Task: estimate the r2SCAN result for Ag incorporated on the Ru sublattice (Ag_Ru) in rutile RuO₂ (substituted fraction x = 1/8).
Answer: lattice constant a 4.525 Å, lattice constant c 3.119 Å, mean distance from the doped site to its 6 nearest neighbours 2.166 Å and change in volume per atom 2.427 %